With r²SCAN+rVV10, we obtain for a surface Ga atom (bonded to 3 O, and to Cl of the adsorbate; 1.3 Å below the adsorbate-free surface's top heavy atom) beside reacted Si2Cl6 (split into Cl5Si2 (on O) and Cl (on Ga)) on amorphous InGaZnO<sub>4</sub> bearing 6.9 OH groups per square nanometer (adsorbed at an areal density of 0.86/nm²) (remark: one small patch, and a learned potential made the glass; the surface is metastable, as it has a lower form; other products may be lower) a length of the shortest gallium–oxygen bond of 1.82 Å, a longest Ga–O bond length of 1.89 Å and a length of the Ga-Cl bond to the adsorbed species of 2.19 Å.
With r²SCAN+rVV10, we obtain for a surface Ga atom (bonded to 3 O, and to N of the adsorbate; 0.1 Å above the adsorbate-free surface's top heavy atom) beside the adsorbed product of the step SiMe3(NMe2) → SiMe3* + NMe2* on bare β-Ga2O3(010) (coverage 0.73 per nm²) (remark: the surface is metastable, as it has a lower form; the product may have lower forms) a length of the shortest gallium–oxygen bond of 1.82 Å, a longest Ga–O bond length of 1.93 Å and a length of the Ga-N bond to the adsorbed species of 2.01 Å.